PBE+D3 run on 4H-CdI2 (space group P63mc), Se substituting for I (site 1 of 2), 1 in 16 (remark: doubtful: it includes the strain energy of another functional's geometry) finished: ΔE_sub = 1.95 eV
PBE run on stishovite (silicon dioxide) (space group #136), (110)-oriented surface, 15.0-Å-thick slab finished: ionization energy = 7.90 eV; vs lab value: SiO2 (amorphous): ionisation energy = 9.4 eV
r2SCAN run on orthorhombic PbCaH₄ (space group #31), (100)-oriented surface, 7.2-Å-thick slab finished: surface energy σ = 0.28 J m⁻²
LDA run on cubic niobium metal (space group #229), (111)-oriented surface, 4.8-Å-thick slab finished: average DOS within approximately ±0.2 eV of the Fermi level = 0.929 states/eV per atom